Computed values

Task: estimate the LDA result for Sn2Ge4SiC (Fmm2).
Answer: N(E) within ~0.4 eV of EF 0.060 states/eV per atom

Task: estimate the LDA result for Hf2VIrO8 (#35).
Answer: N(E) within ~0.4 eV of EF 0.190 states/eV per atom

Q: What does PBEsol give for SnGe5 (#115)?
A: The N(E) within ~0.4 eV of EF is 0.079 states/eV per atom.

Q: What does r2SCAN give for VCr7 (#200)?
A: The N(E) within ~0.4 eV of EF is 0.788 states/eV per atom, the ω_max(Γ) of the simulation cell is 348.6 1/cm and the ΔH_mix from the Pm-3n end members Cr and V is 8.933 meV/atom.